DFT results

Task: estimate the r2SCAN meta-GGA result for Cr(IO3)3 (space group P6_3) (remark: the magnetic order is undecided).
Answer: magnetization M 0.23 μ_B/atom

Task: estimate the HSE06 hybrid DFT result for Li2MnCl4 (space group Cmmm).
Answer: decrease in HSE06 Eg on switching to the FM configuration 0.62 eV and HSE06 band gap in the ferromagnetic state 4.78 eV